Q: What does r2SCAN+D3(BJ) give for a neutral P antisite on the S site (P$_{\mathrm{S}}$) in a sheet of ZnYPS (32-atom cell)?
A: The net spin moment of the cell is 1 μB.

Q: What does r2SCAN meta-GGA give for the (010) surface of Ti3Nb (Amm2) (7.9 Å film)?
A: The density of states within about 0.2 eV of the Fermi level is 1.238 states/eV per atom.